Computed values

[HSE06 hybrid DFT] GaLa3O6 (space group Cmc21): E_f = -3.2 eV per atom
[r2SCAN meta-GGA] Sr6YScB6O18 (space group R-3): E_f = -3.2 eV per atom
[r2SCAN meta-GGA] rock-salt zinc(II) selenide: E_f = -0.5 eV per atom; vs measured: ZnSe (stilleite, F-43m): formation enthalpy -163 kJ/mol
[HSE06 hybrid DFT] YWB4 (space group Pbam): E_f = -0.6 eV per atom